At the r2SCAN with HSE06 band edges level, a F-on-O substitution in AlGeO3 (P-31m) (remark: further charges may be stable) shows a zero phonon line (hole capture at charge -1) of 3.30 eV, a relaxation energy (hole capture at charge -1) of 1.10 eV, a mean phonon energy (hole capture at charge -1) of 62 meV, a lower bound on the Huang Rhys factor (hole capture at charge -1) of 17.9, a classical barrier to nonradiative capture (hole capture at charge -1) of 1.09 eV and an emission peak if radiative (hole capture at charge -1) of 2.19 eV. According to HSE06, Sn vacancy in TiSn9O20 (C2/m) (site 4i at 0.4 0 0.9) has a transition level above valence band (+1/0) of 1.04 eV, a transition level below conduction band (+1/0) of 2.23 eV, a transition level above valence band (0/-1) of 1.51 eV, a transition level below conduction band (0/-1) of 1.76 eV, a transition level above valence band (-1/-3) of 1.95 eV and a transition level below conduction band (-1/-3) of 1.32 eV.